DFT results

WC run on Ga3Al3P5As (space group Pmm2, orthorhombic) finished: hole effective mass (harmonic mean over directions) = 0.261 m_0